DFT results

Q: What does HSE06 on r2SCAN+rVV10 geometries give for polar orthorhombic (Pca21) HfO2 with Sn on 25% of the cation sites (zero stress, single Hf24Sn8O64 SQS, homogeneous polarization switching via the tetragonal phase) (remark: the tetragonal structure is distorted)?
A: The calculated electronic band gap (at the transition state) is 5.1 eV.

Q: What does HSE06 on r2SCAN+rVV10 geometries give for Hf0.5Zr0.5O2 in the tetragonal P42/nmc structure with Ca replacing 6.25% of the cations, charge-balanced by vacancies on 3.12% of the O sites (epitaxially strained to the (001) plane of the polar phase at +2% biaxial strain, in its own lowest-energy orientation, single Hf15Zr15Ca2O62 SQS) (remark: not checked against measurements; the tetragonal cell is distorted, and is tetragonal only on average)?
A: The calculated electronic band gap (counting any defect levels) is 5.6 eV.